Calculated properties

MACE-MPA-0 (machine-learned potential) gives ordered Ge0.5Sn0.5O2 (space group P-4m2) a formation enthalpy of -1.5 eV per atom.
DFT (LDA) gives N2SeTh2 (space group I4/mmm) a formation enthalpy of -2.1 eV per atom.
DFT-PBEsol gives CHfN2Ti2 (space group I4/mmm) (remark: doubtful: it includes the strain energy of another functional's geometry) a formation enthalpy of -1.5 eV per atom.
DFT (r2SCAN) predicts that TiNbN2 (space group P4/mmm) (remark: doubtful: it includes the strain energy of another functional's geometry) has a formation enthalpy of -1.5 eV per atom.
DFT-PBE predicts that AuInSb2 (space group P3m1) has a formation enthalpy of 0.1 eV per atom.
DFT-PBE predicts that TiSnTe4 (space group P3m1) (remark: doubtful: it includes the strain energy of another functional's geometry) has a formation enthalpy of -0.3 eV per atom.
DFT (LDA) gives NbRe5 (space group Cmmm) a formation enthalpy of 0.1 eV per atom.
PET-OMat-S (machine-learned potential) gives Si4TaTi (space group Amm2) a formation enthalpy of -0.4 eV per atom.
BLYP+D3 gives ordered In0.375Al0.625N (space group Cm) (remark: doubtful: it includes the strain energy of another functional's geometry) a formation enthalpy of -1.1 eV per atom.
PBE+U predicts that Cr3Fe2O14Sr5 (space group P-3m1) has a formation enthalpy of -2.5 eV per atom.
DFT (r2SCAN) gives IrPt6Rh (space group P-6m2) a formation enthalpy of 0.1 eV per atom.
DFT-PBE predicts that ordered Sc0.5Al0.5NO4 (space group C2) has a formation enthalpy of -1.1 eV per atom.
PET-OMat-S (machine-learned potential) predicts that Mo3Si5Ti3 (space group Cm) (remark: doubtful: it relaxed to a cell whose proportions differ from the given one's by over 8%) has a formation enthalpy of -0.2 eV per atom.
DFT (LDA) predicts that an atomically thin sheet of zirconium pentatelluride (remark: doubtful: it includes the strain energy of another functional's geometry) has a formation enthalpy of -0.4 eV per atom.
SCAN gives CdTaO3 (space group Pm-3m) a formation enthalpy of -2.2 eV per atom.
DFT-PBEsol predicts that Ge4NiPt3Ti4 (space group R3m) has a formation enthalpy of -0.8 eV per atom.
r²SCAN+rVV10 predicts that In2As4N3Sb3 (space group P3m1) has a formation enthalpy of 0.4 eV per atom.
RPBE+D3 predicts that ordered GaP0.5As0.5 (space group Cm) (remark: doubtful: it includes the strain energy of another functional's geometry) has a formation enthalpy of -0.4 eV per atom.
DFT-PBE gives germanium oxide (space group I41/amd) (remark: doubtful: it includes the strain energy of another functional's geometry) a formation enthalpy of -1.5 eV per atom. In the lab, GeO2 (phase not stated) shows a formation enthalpy of -580 kJ/mol (298 K).
DFT-PBE predicts that germanium carbide (space group P63/mmc) (remark: doubtful: it includes the strain energy of another functional's geometry) has a formation enthalpy of 0.8 eV per atom.
DFT-PBE gives rutile hafnium dioxide a formation enthalpy of -3.5 eV per atom. In experiments on HfO2 (phase not stated), the formation enthalpy is -1113 kJ/mol (298 K).
MACE-MPA-0 (machine-learned potential) gives Ni3Zn3Pb2 (space group Pmm2) a formation enthalpy of 0.1 eV per atom.
DFT (LDA) predicts that MoSnTe4 (space group P2/m) (remark: doubtful: it includes the strain energy of another functional's geometry) has a formation enthalpy of -0.1 eV per atom.
PET-OMAD-S (machine-learned potential) predicts that AlC2LuZn (space group P-4m2) has a formation enthalpy of 0.1 eV per atom.
DFT-PBE predicts that AgCo2Ni (space group P4/mmm) has a formation enthalpy of 0.3 eV per atom.
DFT-PBEsol predicts that CKNSe (space group Pbcm) has a formation enthalpy of -0.3 eV per atom.
DFT-PBE gives rubidium tantalate (space group R3m) a formation enthalpy of -2.6 eV per atom.
DFT-PBEsol gives ordered PbTe0.5Se2.5 (space group C2/c) a formation enthalpy of -0.2 eV per atom.
DFT (r2SCAN) gives MgAu2P (space group Cmcm) a formation enthalpy of -0.2 eV per atom.
SevenNet-l3i5 (machine-learned potential) predicts that Au3Cu4PdSn4 (space group Amm2) has a formation enthalpy of -0.1 eV per atom.
DFT-PBEsol gives ordered Sc0.8In0.2N (space group R-3m) a formation enthalpy of -1.6 eV per atom.
MACE-MPA-0 (machine-learned potential) predicts that La2FeAl8 (space group P4/mmm) has a formation enthalpy of -0.3 eV per atom.